Compound; Method; Remark; Result
dissociation of adsorbed BH₂Br into adsorbed BH₂ and Br on Mo(110); harmonic transition-state theory on optB88-vdW//rev-vdW-DF2; "the same calculation in rev-vdW-DF2 missed its lab check on barriers; the saddle is mainly another motion than the bond's breaking"; "log10 k_fwd (s⁻¹) at 200 °C 12.0; log10 k_fwd (s⁻¹) at 300 °C 12.1; log10 k_fwd (s⁻¹) at 400 °C 12.1; log10 of the reverse rate constant in s⁻¹ at 300 °C, per site at unit coverages 2.4; log10 of the reaction probability per incident gas molecule at 300 °C 0.0"
CHCCHCCHCO* → CHCCHCCH* + CO* on Ru(0001); harmonic transition-state theory on RPBE//rev-vdW-DF2; -; "log10 k_fwd (s⁻¹) at 200 °C 6.4; log10 k_fwd (s⁻¹) at 300 °C 7.6; log10 k_fwd (s⁻¹) at 400 °C 8.6; log10 of the reverse rate constant in s⁻¹ at 300 °C, per site at unit coverages 1.0"